First-principles data

## RhLaGe [I41md], (110) surface, 6.1 Å film
HSE results
computed band-gap energy: 0.00 eV

## Au2Ag [Cmcm], (100) surface, 4.1 Å film
r2SCAN+D3(BJ) results
computed band-gap energy: 0.00 eV

## AlBa3N3 [P63/m]
HISS results
computed band-gap energy: 1.47 eV

## CdMgSSe [P3m1]
HSE results
computed band-gap energy: 2.74 eV

## CaCuSn [P-62m], (10-10) surface, 12.7 Å film
r²SCAN results
computed band-gap energy: 0.00 eV

## MgCd4S3Te2 [Cm]
PBEsol+D3(BJ) results
remark: doubtful: the gap is so narrow that the bands may be crossed or inverted
computed band-gap energy: 0.10 eV

## HfGeTe, (100) thin film, about 10 Å thick, with Si for the outermost Ge
HSEsol+SOC results
computed band-gap energy: 0.00 eV

## KIrS2 [P-3m1], (11-20) surface, 3.7 Å film
HSE12+SOC results
computed band-gap energy: 1.16 eV

## Sn2Zn2NAs3 [P1]
r²SCAN results
computed band-gap energy: 0.00 eV

## Ag2TeCl6 [R-3], sheet, 1 layer
HSE06+D3(BJ) results
computed band-gap energy: 3.59 eV

## Al3PdRh2Zr3 [P-62m], (10-10) surface, 18.5 Å film
TASK results
computed band-gap energy: 0.00 eV

## PbGe2Se2Te [Cm]
GGA-PBEsol results
computed band-gap energy: 0.34 eV

## ZnIr2Hf [Fm-3m], (110) surface, 4.4 Å film
optB86b-vdW results
computed band-gap energy: 0.00 eV

## ordered In0.2Ga0.8P [R3m], (11-20) surface, 7.8 Å film
HISS results
computed band-gap energy: 2.22 eV

## Sn3IrLa [I4mm]
r2SCAN+SOC results
computed band-gap energy: 0.00 eV

## SrAuP [P213]
HSE results
computed band-gap energy: 1.16 eV

## Pt3ZnMgSi [R3m]
HSE results
computed band-gap energy: 0.00 eV

## AgBaSi [P213], (001) surface, 10.2 Å film
r²SCAN results
computed band-gap energy: 0.00 eV

## LaAl2Sn2 [Fmmm]
HSE results
computed band-gap energy: 0.00 eV

## YAg2In, (110) film, about 10 Å thick, with Cd for the outermost Ag
HSEsol results
computed band-gap energy: 0.00 eV

## CdPb3S2Se2 [R-3m]
HSE results
computed band-gap energy: 0.99 eV

## SnIn2SiO6 [P31m]
HSE results
computed band-gap energy: 2.84 eV

## BiPbO2F [P21/m], (001) surface, 14.4 Å film
HISS results
computed band-gap energy: 3.67 eV

## TiCdBaSe4 [P21/m]
DFT-LDA results
computed band-gap energy: 1.12 eV